Y2MgRh (Fm-3m) was studied in a learned potential, Reuss's bound at 300 K, on a structure that the potential relaxed and DFT didn't, where its bulk modulus in the Reuss approximation at room temperature computed with a machine-learned force field equals 72.3 GPa. KSb3O5 (P2_1/c) was studied in an optimally tuned hybrid (PBE-based, with a spin-orbit correction), where its calculated Eg,dir − Eg,fund (OT hybrid functional) equals 0.04 eV. Within DFT (r2SCAN), Ba2PbBiO6 (Fm-3m) is found to have a minimum principal-axis plasma energy ħω_p,min of 3.66 eV, a solar-weighted absorptance of a planar surface of 61 % and a visible light transmission (VLT) at 200 nm film thickness of 40 %. Cd3Zn2(PO4)2 (P2_1/c) was studied in r2SCAN+rVV10 with independent particles and HSE06's gap, at 589 nm, where its birefringence Δn at 589 nm for a photon energy below the direct gap equals 0.976 and its n at 589 nm (for ħω < direct Eg) equals 2.52. Within hybrid DFT (HSE06), Zn2Ge2SbP3 (C2) is found to have an average volume per atom of 22.0 Å³/atom. Within DFT (r2SCAN), Ba2InSbO6 (Fm-3m) is found to have an E_f of -2.41 eV atom⁻¹. MnSbSe2I (C2/m) was studied in hybrid DFT (HSE06), where its calculated bandgap energy equals 1.84 eV. Within DFT (r2SCAN), alpha-thorium disilicide is found to have an E_f of -0.61 eV atom⁻¹. As measured, it has a formation enthalpy of -42 kcal/mol (Cc (tetragonal, α), 298 K). LiYP2S6 (P-31c) was studied in r2SCAN+D4, where its density equals 2.61 g/cm³ and its ΔE vs. competing phases equals 20 meV per atom. Within r2SCAN+rVV10, LiGaH4 (P-43m) is found to have a calculated direct gap Eg^dir of 5.70 eV. Au3ScCl6 (R-3) was studied in hybrid DFT (HSE06), where its calculated bandgap energy equals 2.73 eV. GaNH2 (P3m1) was studied in the Bethe-Salpeter equation (on r2SCAN's bands), where its Bethe-Salpeter binding energy Eb of the first singlet exciton equals 0.312 eV, its energy of the first bright exciton relative to the lowest singlet exciton equals 0.000 meV and its total oscillator strength of the lowest bright exciton equals 1.86 per nm³. Within r2SCAN+rVV10, GaAlF6 (Imma) is found to have a density of 2.96 g/cm³ and an atomization energy per atom of 4.90 eV atom⁻¹. Within rev-vdW-DF2, HfTe3 (Pmmn) is found to have an E_f of -0.62 eV atom⁻¹. Tl2PtCl6 (thallium chloroplatinate) (Fm-3m) was studied in G0W0@r2SCAN (with r2SCAN's spin-orbit coupling added), where its calculated lowest direct G₀W₀ quasiparticle gap including SOC equals 3.61 eV and its calculated Eg,dir − Eg (G0W0+SOC) equals 0.12 eV. Within r2SCAN, of the electrons alone, Ag2PbBr4 (P4/mmm) is found to have a refr. index of 2.364 and an optical anisotropy Δn of 0.128.